vacant four-coordinate lattice site next to La in HfO2 at a chemical potential offset Δμ(O) = −1 eV / VASP (PBEsol, Makov-Payne) / adiabatic detrapping energy of the first captured electron: 1.51 eV / relaxation energy E_rel of the first electron: 0.984 eV